Simulation summary

Compound & Symmetry & Functional & ρ_calc [g/cc] & E_compound − E_competing phases [meV/atom] & Cohesive energy Ec [eV atom⁻¹] \\
\hline
S2SeY2 & Immm & DFT-r2SCAN & 3.85 & -1 & 5.67 \\